Computed values

r2SCAN run on MgTi(BO3)2 (R-3) finished: total magnetic moment per atom = 0.00 μB/atom
LAK run on RuSbO4 (I41md) finished: total magnetic moment per atom = 0.00 μB/atom
r2SCAN run on monoclinic Au2GaSi2 (gold gallium silicide) (P21/m) finished: total magnetic moment per atom = 0.00 μB/atom
r2SCAN+rVV10 run on Cu3WSe5 (P63/mmc) finished: total magnetic moment per atom = 0.00 μB/atom
r2SCAN+U run on NiSc3O6 (P1) (remark: the magnetic order is undecided) finished: total magnetic moment per atom = 0.10 μB/atom
r2SCAN+rVV10 run on MoOBr2 (Immm) finished: total magnetic moment per atom = 0.00 μB/atom
r2SCAN+rVV10 run on monoclinic SnMo2O7 (tin molybdenum oxide) (C2/c) (remark: the magnetic order is undecided) finished: total magnetic moment per atom = 0.03 μB/atom
r2SCAN run on Sr3ZrSe5 (Fmmm) finished: total magnetic moment per atom = 0.00 μB/atom